First-principles data

Q: What does r2SCAN with HSE06 band edges give for HfPd3 on top of InAlP2(110) (remark: this method failed its lab check)?
A: The electron barrier is 0.90 eV and the hole barrier is 1.34 eV.

Task: estimate the r2SCAN with HSE06 band edges result for dinickel phosphide on top of gallium antimonide (100) (remark: this method failed its lab check).
Answer: electron barrier 0.46 eV and hole barrier 0.08 eV

Task: estimate the r2SCAN+rVV10 with HSE06 band edges result for a hexagonal molybdenum mononitride (10-10)/cubic SiGe(110) Schottky contact (remark: this method failed a lab check: a barrier's change between two metals on one substrate).
Answer: electron barrier 0.56 eV and hole barrier 0.45 eV

Task: estimate the r2SCAN with HSE06 band edges result for RhBi on top of SiGe(110) (remark: this method failed its lab check).
Answer: electron barrier 0.89 eV and hole barrier 0.14 eV

Q: What does r2SCAN+rVV10 with HSE06 band edges give for I4/mmm TiAl3(112) on R-3c Ga2O3(01-12) (remark: this method failed a lab check: a barrier's change between two metals on one substrate)?
A: The electron barrier is 0.75 eV and the hole barrier is 3.88 eV.

Task: estimate the r2SCAN with HSE06 band edges result for platinum dibismuthide on top of 6H-SiC(0001) (remark: this method failed its lab check).
Answer: electron barrier 1.42 eV and hole barrier 1.49 eV

Task: estimate the r2SCAN with HSE06 band edges result for La2Sb on top of gallium arsenide (100) (remark: this method failed its lab check).
Answer: electron barrier -0.17 eV and hole barrier 1.39 eV

Task: estimate the r2SCAN+rVV10 with HSE06 band edges result for a CrB-type tantalum monoboride (010)/orthorhombic strontium zirconate (001) Schottky contact (remark: this method failed a lab check: a barrier's change between two metals on one substrate).
Answer: electron barrier 1.28 eV and hole barrier 4.02 eV

Task: estimate the r2SCAN with HSE06 band edges result for ruthenium on top of aluminum nitride (10-10) (remark: this method failed its lab check).
Answer: electron barrier 3.04 eV and hole barrier 2.57 eV

Task: estimate the r2SCAN+rVV10 with HSE06 band edges result for the silver(111)/potassium magnesium fluoride (110) interface.
Answer: electron barrier 3.48 eV

Task: estimate the r2SCAN+rVV10 with HSE06 band edges result for the titanium nitride (001)/disilicon dinitride oxide (010) interface.
Answer: electron barrier 3.84 eV

Q: What does r2SCAN with HSE06 band edges give for Ru2Si on AlSb(001) (remark: this method failed a lab check: a barrier's change between two contacts on one III–V crystal; this method failed a lab check: a barrier's change between two nitrides or other such compounds on Si or Ge)?
A: The electron barrier is 0.91 eV and the hole barrier is 0.66 eV.

Task: estimate the r2SCAN with HSE06 band edges result for AuCu3 on top of zinc selenide (001) (remark: this method failed its lab check).
Answer: electron barrier 1.13 eV and hole barrier 1.16 eV

Task: estimate the r2SCAN+rVV10 with HSE06 band edges result for an α2-Ti3Al(10-10)/monoclinic strontium metasilicate (11-1) Schottky contact (remark: this method failed a lab check: a barrier's change between two metals on one substrate).
Answer: electron barrier 1.40 eV and hole barrier 5.05 eV

Task: estimate the r2SCAN with HSE06 band edges result for LaNi3 on top of AlGaN2(0001) (remark: this method failed its lab check).
Answer: electron barrier 0.88 eV and hole barrier 3.30 eV

Task: estimate the r2SCAN+rVV10 with HSE06 band edges result for monolayer WSSe (S side down) on Ag(110) (remark: this method failed a lab check: a barrier's change between two contacts, against spectra).
Answer: electron barrier 0.296 eV and hole barrier 1.634 eV

Task: estimate the r2SCAN+rVV10 with HSE06 band edges result for a cubic zirconium nitride (100)/cubic zirconium oxysulfide (110) Schottky contact (remark: this method failed a lab check: a barrier's change between two metals on one substrate).
Answer: electron barrier 0.51 eV and hole barrier 2.97 eV

Task: estimate the r2SCAN+rVV10 with HSE06 band edges result for I4/mmm TiAl3(001) on Fd-3m Si(100) (remark: this method failed a lab check: a barrier's change between two metals on one substrate).
Answer: electron barrier 0.31 eV and hole barrier 0.81 eV

Q: What does r2SCAN+rVV10 with HSE06 band edges give for a rhombohedral nickel(II) sulfide (11-20)/rock-salt magnesium oxide (100) Schottky contact (remark: this method failed a lab check: a barrier's change between two metals on one substrate)?
A: The electron barrier is 5.15 eV and the hole barrier is 1.54 eV.

Task: estimate the r2SCAN with HSE06 band edges result for rhodium on top of InAlP2(110) (remark: this method failed a lab check: a barrier's change between two contacts on one III–V crystal; this method failed a lab check: a barrier's change between two nitrides or other such compounds on Si or Ge).
Answer: electron barrier 1.11 eV and hole barrier 1.12 eV

Q: What does r2SCAN with HSE06 band edges give for Y3Si5 on top of silicon(110), with interfacial Ga (remark: this method failed its lab check)?
A: The electron barrier is 0.62 eV and the hole barrier is 0.50 eV.

Q: What does r2SCAN+rVV10 with HSE06 band edges give for the platinum(111)/corundum-type gallium oxide (11−20) interface?
A: The electron barrier is 1.16 eV.
In experiments on Pt on Ga2O3 (β), the Schottky barrier for electrons is 1.58 eV (1.1e+17 carriers per cm³, n-type, ideality factor 1.03, I-V).

Task: estimate the r2SCAN+rVV10 with HSE06 band edges result for a pyrite-type palladium diantimonide (100)/zircon-type terbium vanadate (110) Schottky contact (remark: this method failed a lab check: a barrier's change between two metals on one substrate; 4f levels left out).
Answer: electron barrier 0.47 eV and hole barrier 3.98 eV

Task: estimate the r2SCAN+rVV10 with HSE06 band edges result for a B2 TiRe(100)/rhombohedral LaCuO2(01-12) Schottky contact (remark: this method failed a lab check: a barrier's change between two metals on one substrate).
Answer: electron barrier 1.63 eV and hole barrier 2.19 eV